First-principles data

Task: estimate the r2SCAN result for GePt2Si [Pmma] (ε_biax = +2% in the (001) plane).
Answer: calculated band gap 0.00 eV

Task: estimate the r2SCAN result for Au5CoSn2 [Pmm2] (pressurized to 2.5 GPa).
Answer: calculated band gap 0.00 eV

Q: What does LAK give for Ag3CuIn8 [C222]?
A: The calculated band gap is 0.00 eV.

Q: What does WC give for Ruddlesden-Popper Ba2O4Zr?
A: The calculated band gap is 2.97 eV.